First-principles data

- rhombohedral K2InBiCl6 [R3], sheared by +3.38% between the [11-20] and [0001] axes: r²SCAN ε_s 18.4
- orthorhombic CsHO [Cmc21], in the RbHO lattice: GGA-PBEsol ε_s 9.6
- monoclinic KLiCdO2 [C2/m]: r²SCAN ε_s 8.5
- monoclinic Lu2ZrO5 [C2/c]: GGA-PBEsol ε_s 19.9
- tetragonal ordered Mg0.5Cd0.25Zn0.25Se [P-4m2], biaxially strained by +2% in the (110) plane: r²SCAN ε_s 8.3
- tetragonal scheelite bismuth vanadate, uniaxial strain ∥ [001]: +2%, transverse dimensions constant: r²SCAN+D3(BJ) ε_s 103.2; vs measured: unstrained BiVO4 (monoclinic scheelite): static permittivity = 68 (ceramic, at microwave frequency)
- tetragonal Al2STe2 [I41md]: GGA-PBEsol ε_s 7.8
- rhombohedral H4PbNCl3 [R3], under an applied pressure of 8 GPa: GGA-PBEsol ε_s 9.0
- monoclinic Rb2AcYTe4 [P2/m]: r²SCAN ε_s 11.6
- rhombohedral KBiSe2 [R3m], under an applied pressure of 4.5 GPa: r²SCAN ε_s 26.6
- rhombohedral ordered Ba0.5Ca0.5TiO3 [R3]: r²SCAN ε_s 17.1
- monoclinic RbKCaSnO4 [P2/m], biaxially strained by -3% in the (001) plane: r²SCAN ε_s 9.6
- tetragonal Cs2SnCl4I2 [I4/mmm]: GGA-PBEsol (remark: doubtful) ε_s 8.1
- rhombohedral Ti2PtNiGe2 [R3m], uniaxial strain ∥ [0001]: +2%, transverse dimensions constant: r²SCAN (remark: doubtful) ε_s 25.8
- Ga4P3As [P3m1], +1% biaxial strain in the (11-20) plane: GGA-PBEsol (remark: doubtful) ε_s 13.1
- trigonal ScPbIO6 [P312]: GGA-PBEsol ε_s 18.8